Calculated properties

| compound | symmetry | system | theory | remark | result |
|---|---|---|---|---|---|
| CaIn2PbBr6 | R3 | [0001] axis strained uniaxially by -3% | SevenNet-0 (machine-learned potential) | - | strain energy per atom 1.172 meV/atom; axial stress under uniaxial loading (tensile positive) -0.332 GPa |
| Ti3TaNb2W3Al3 | Imm2 | +1% biaxial strain in the (001) plane | HISS+SOC | - | strain energy per atom 2.579 meV/atom; mean biaxial stress (tension positive) 2.531 GPa |
| ZrTiPt2Si2 | P-4m2 | -2.4% biaxial strain in the (100) plane, other dimensions held | r2SCAN | - | strain energy per atom 27.37 meV/atom; mean biaxial stress (tension positive) -10.79 GPa |
| K2AgIrCl6 | P-3m1 | +0.5% uniaxial strain along [1-100] | LDA | - | strain energy per atom 0.033 meV/atom; axial stress under uniaxial loading (tensile positive) 0.145 GPa |
| In4BAs2PSb2 | Cm | (001)-plane biaxial strain: -2.4% | r2SCAN | - | strain energy per atom 10.84 meV/atom; mean biaxial stress (tension positive) -2.762 GPa |
| c-Zr3N4 | I-43d | +0.5% biaxial strain in the (110) plane | r2SCAN+D3(BJ) | - | strain energy per atom 0.685 meV/atom; mean biaxial stress (tension positive) 1.974 GPa |
| HfSeH2 | Pmn2_1 | uniaxial [100] strain of +2%, laterally clamped | r2SCAN | - | strain energy per atom 3.390 meV/atom; axial stress under uniaxial loading (tensile positive) 4.433 GPa |
| Mg2CdZn3O6 | P3m1 | (10-10)-plane biaxial strain: -0.8% | MACE-MPA-0 (machine-learned potential) | - | strain energy per atom 1.161 meV/atom; mean biaxial stress (tension positive) -2.225 GPa |
| cubic Na3Sb | Fm-3m | [001] axis strained uniaxially by -0.5% | r2SCAN | - | strain energy per atom -0.006 meV/atom; axial stress under uniaxial loading (tensile positive) -0.009 GPa |
| H3SBr | R3m | [1-100] axis strained uniaxially by -3% | BEEF-vdW | doubtful: it relaxed to a cell whose proportions differ from the given one's by over 8% | strain energy per atom 0.424 meV/atom; axial stress under uniaxial loading (tensile positive) -0.289 GPa |
| Hf2SnS4TeSe | Cm | [100]–[010] shear strain: +2.25% | rev-vdW-DF2 | doubtful | strain energy per atom 0.427 meV/atom |
| Li3ClI2 | Imm2 | -1.5% biaxial strain in the (001) plane | r2SCAN | - | strain energy per atom 0.704 meV/atom; mean biaxial stress (tension positive) -0.273 GPa |